First-principles data

We ran PBE on rhombohedral Ga3AlO6 in #146 (+2% isotropic strain within the (0001) plane) and found that its E(ε) − E(0) is 10.25 meV atom⁻¹ and its average in-plane normal stress (+ tensile, − compressive) is 8.751 GPa.